a-InGaZnO4 with 6.9 surface OH sites per nm², band of the rock of CH3 bonded to Al (the higher in wavenumber of 2 such; 2 modes per cell) at the reacting site before the step O-H* + O-AlMe2* → (O)2AlMe* + CH4 (earlier: AlMe3 monomer binds at O-H and loses Me as CH4), A_cell = 1.2 nm² by r2SCAN+rVV10 (remark: not checked against measurements; one small patch, and a learned potential made the glass; noisy force constants) => out-of-plane IR intensity per cell 27 km/mol
reaction Co(tmeda)Cl2(g) → Co(s) + CH3N(CH3)CHCHN(CH3)CH3(g) + Cl2(g) + H2(g), tmeda: tetramethylethylenediamine by rev-vdW-DF2 (remark: this method missed its lab check, putting depositions too far uphill) => ZPE-uncorrected reaction energy (electronic energies only) 3.37 eV, ΔG_rxn (200 °C, each gas at 1 bar) 1.74 eV, ΔG_rxn (300 °C, each gas at 1 bar) 1.47 eV, ΔG_rxn (400 °C, each gas at 1 bar) 1.20 eV
α-quartz GeO2, interstitial Pd diffusion, path: the lowest for long-range travel along one line, charge 0 by PBEsol (remark: a rival form or path lies close; not checked against measurements) => minimum eigenvalue of ΔP_ij = P_ij(saddle) − ⟨P_ij(ground state)⟩, averaged over orientations, P being the elastic dipole tensor (positive for expansion) -4.0 eV, intermediate principal value of the saddle-point elastic dipole tensor relative to the orientation-averaged ground state (positive = expansive) 1.6 eV, largest principal value of the saddle-point elastic dipole tensor relative to the orientationally averaged ground-state dipole tensor (positive for lattice expansion) 2.7 eV
F diffusion along the Σ9 (221)[1-10] symmetric tilt grain boundary in bcc W by PBEsol (remark: the same calculation in r2SCAN missed its lab check; may depend on the cell's width) => E_a along [1-10], with any defect formation energy included 1.66 eV, E_a along [11-4], with any defect formation energy included 1.93 eV
an extra Ni atom in porous organosilicate glass (SiCOH) with two methyl groups to three Si, charge 0, mean over cells by r²SCAN (remark: not checked against measurements; the glass is a bond-switching model; a saddle is unconfirmed) => barrier to diffuse 10 Å from its lowest-energy site 1.53 eV
zinc-blende AlP (F-43m), Al-site Ag by r²SCAN (remark: this charge state isn't settled) => r_min(Ag–P), charge state q = 0 2.44 Å, off-centre displacement of the Ag atom at charge 0 0.08 Å
aqueous-phase scission of the aluminum–phosphorus bond in AlCl2(H2O)-PH2 (a molecular model for AlP) by HCl, 3 additional explicit water molecules, 1 M preassociated etchant, incoming ligand binds to the metal first by PBE0-D3(BJ)/SMD//B3LYP-D4 (remark: this method missed its lab check; includes the metal's uptake of water; the metal may hold too few waters) => ΔG of the product complex vs. separated reactants (25 °C) -83.7 kJ mol⁻¹
reaction Ti(N(CH3)2)2Cl* → Ti(N(CH3)2)2* + Cl* on Si/Ti-terminated C54-TiSi2(131) (axes a < b < c) by harmonic transition-state theory on r2SCAN+rVV10//rev-vdW-DF2 (remark: the same calculation in rev-vdW-DF2 missed its lab check on barriers; the barrier may be too low, as DFT didn't follow the whole path) => log10 k_f(200 °C) in s⁻¹ 3.1, log10 k_f(300 °C) in s⁻¹ 5.0, log10 k_f(400 °C) in s⁻¹ 6.3, 300 °C reverse rate constant per site at unit coverages, log10(k/s⁻¹) 4.6
an O vacancy near the interface of orthorhombic Hf0.5Zr0.5O2(100) on amorphous Al2O3, 0.8 Å into the orthorhombic Hf0.5Zr0.5O2 from interface 1, total charge +1, reaction: H in the O vacancy → the vacancy + H on a nearby anion by HSE06 (remark: one path at one site in one model; the products have a lower arrangement; not checked against measurements) => energy change of the reaction (products minus reactants) 3.16 eV
Ti(N(CH3)2)2Cl2 adsorbed on Al-terminated γ-TiAl(110) precovered with 7.3 CH3 per nm², 1.37 nm² cell by rev-vdW-DF2 (remark: a rough estimate, and no saddle; the path's top lies elsewhere) => energy required to push the molecule through the adsorbed layer, relative to the gas 1.21 eV
β-Si3N4(0001) with 6.0 NH2 and 6.0 NH per nm², reaction N-H* + Sn(iPr)(NMe2)3 → N-Sn(iPr)(NMe2)2* + HNMe2 (first ligand exchange), 1.50 nm² cell by r2SCAN+rVV10 => final length of the Sn-N bond formed in the reaction 2.02 Å
amorphous Ga-Zn mixed oxide with a molar Ga-to-Zn ratio of 1:1, O atom (bonded to 3 Ga; to 3 Ga and 1 Zn without the defect; 2.78 Å from the defect) at an O vacancy holding one H (charge -1; as H on metal; the missing O was bonded to 1 Ga and 3 Zn; nearest metals Zn at 1.7 Å, Zn at 1.9 Å, Ga at 2.2 Å, Zn at 2.6 Å and Ga at 3.2 Å) by HSE06 on r2SCAN geometries (remark: such values missed their lab check; a learned potential made the glass; metals trap two of the electrons) => ¹⁷O NMR quadrupolar coupling parameter C_Q 4.33 MHz
m-ZrO2, Zr-site Au, charge +2, spin 1/2, about C1 symmetry, nucleus: Zr with 7 O at 2.03 to 2.28 Å, 2.17 Å from the atom with the most spin by DD-PBE0 on HSE06 geometries => quadrupole interaction constant eQV_zz/h for zirconium-91 -22.2 MHz, N↑ − N↓ in the atom's Voronoi cell -0.013 electrons
oxygen vacancy with incorporated sulfur near the interface between amorphous Al2O3 and the amorphous InGaZn4O7 beneath it, z = 0.1 Å into amorphous Al2O3, with z = 0 at interface 1 by HSE06 (remark: one site in one model; a metastable level; the defect moves or rebonds away from this site; its depth differs with its charge; this method missed its lab check) => (+6/+4) charge transition level above the VBM of amorphous InGaZn4O7 1.05 eV
a free-standing (100) film of 8 cation layers cut from rock salt (Fm-3m) ZnO, 2×2 cell, with 2 H2O taken up on each face per 36 Å² cell by LDA on r2SCAN+rVV10 geometries (remark: not checked against measurements) => excess energy over bulk wurtzite (space group P63mc) and isolated H2O at 0 K 223.1 meV per cation, energy of the bulk phase the film was cut from, relative to bulk wurtzite (P63mc) 216.6 meV per cation
reconstructed clean m-HfO2(001) surface, subsequently with O exchanged for 2 Br (0.9 per nm²), recoil ejection of HfBr from the surface, HfBr with its shared ligands kicked outward normal to the surface, its Hf bonded to 5 surface O atoms and its Br atoms making 2 bonds to surface Hf, Hf 1.92 Å under the uppermost atom, 1.06 nm², 0 K by HSE06 on r2SCAN geometries (remark: not checked against measurements) => neutral HfBr removal energy at frozen geometry 21.34 eV
zinc-blende SiC, Si-site Cr, 3C polytype, charge +1, spin 1/2, about D2d symmetry, nucleus: Cr with 4 C at 1.89 to 1.90 Å, part of the defect and with the most spin by HSE06 (remark: not checked against measurements) => ⁵³Cr quadrupole coupling constant -28.2 MHz, asymmetry parameter η 0.00
Ta2N (P-31m), interstitial Be diffusion by PBEsol on r2SCAN geometries (remark: not checked against measurements) => migration energy in the (001) plane 2.31 eV, upper bound on the barrier to 3D long-range migration, E_m 3.37 eV, solution energy at the highest saddle point, relative to bulk Be 4.57 eV
porous carbon-doped oxide (SiCOH) with a methyl-to-silicon ratio of 2:3 (Si27C18O45H54 supercell), reaction Si-CH3 + CH3OH → Si-OCH3 + CH4 of one molecule with one Si-CH3 bond, at the top of the barrier for cleaving one typical 1.84 Å bond between the attacked Si center with 3 O and 1 C ligands and a leaving C connected to 3 H and 1 Si at 109, 111 and 112 degrees to that bond by r2SCAN+rVV10 (remark: the glass is a bond-switching model) => imaginary frequency (rest of the glass fixed) 1119 cm⁻¹, Si···C separation of the attacked centre and the leaving atom 2.20 Å, distance between the attacked Si and the O of the molecule 1.81 Å, O(molecule)–H(transferred) distance 1.16 Å, leaving C–transferred H separation 1.43 Å
HCl* → Cl* + H* on Si-terminated tetragonal WSi2(112) with 8.0 Cl/nm² precoverage, lateral cell area: 1.24 nm² by rev-vdW-DF2 (remark: the layer has a lower arrangement that the search missed; the surface itself rearranges; counts from the reactant's rearranged layer; may include a further rebuilding of the surface) => chlorine-hydrogen distance in the activated complex (bond being broken) 1.48 Å, modulus of the imaginary harmonic frequency of the transition structure on a rigid slab 379 cm⁻¹, Bader charge on the adsorbate in the transition state (net) -0.21 e, ΔE_ZPE‡ for the forward reaction -0.07 eV
amorphous In-Ga mixed oxide with a molar In-to-Ga ratio of 1:2, O atom (bonded to 1 In and 2 Ga; to 2 In and 1 Ga without the defect; 2.67 Å from the defect) at interstitial H (charge -1; as H on metal; nearest metals Ga at 1.8 Å, In at 2.1 Å, In at 2.4 Å, In at 3.3 Å and Ga at 3.5 Å) by r²SCAN (remark: such values missed their lab check; a learned potential made the glass; usually not the lowest form at this charge; includes a lasting rearrangement of the glass) => ¹⁷O NMR quadrupolar coupling parameter C_Q 5.79 MHz, electric field gradient asymmetry parameter 0.21
Zn at the Σ3 (112)[1-10] symmetric tilt grain boundary in fcc Rh, one solute atom per 0.71 nm² by r²SCAN (remark: only its sign was checked against measurements) => ΔW_sep per solute atom (Rice-Wang), solute at the most stable site of either fracture surface, negative for embrittlement -0.63 eV, change in work of separation per unit area (solute at its most stable site on either fracture surface) -0.14 J/m^2
gallium vacancy near the heterointerface of pseudomorphic Al0.25Ga0.75N grown on GaN(0001), d = 1.0 Å into Al0.25Ga0.75N from interface 2, (000-1) N-face of GaN abutting Al0.25Ga0.75N, NN: 4 N by HSE06 (remark: one site in one model; the defect moves or rebonds away from this site; not converged with the cell's size; this method missed its lab check) => defect transition level (+4/+3) above E_V of GaN 0.02 eV, E_C − E_t (+4/+3, GaN) 3.19 eV, defect transition level (+4/+3) above E_V of Al0.25Ga0.75N 0.24 eV, E_C − E_t (+4/+3, Al0.25Ga0.75N) 3.47 eV, defect transition level (+3/0) above E_V of GaN 0.76 eV, E_C − E_t (+3/0, GaN) 2.45 eV
β2 phase of the otherwise clean InAs(001)-(2×4) surface, reaction H2(g) + Cl* → H* + HCl(g) (exchange with a surface group; the molecule's H atom bonds to the surface group's Cl atom, and the rest of the molecule stays on the surface) at a surface In atom at the trench's edge, H on an adjacent As, 2.96 nm² surface cell by r2SCAN+rVV10 => ZPE correction to the activation barrier, relative to the adsorbed state -0.02 eV, difference in zero-point energy between the transition state and the separated reactants 0.04 eV, ΔZPE_ads before reaction 0.06 eV, ZPE correction to the reaction energy, separated reactants → separated products 0.04 eV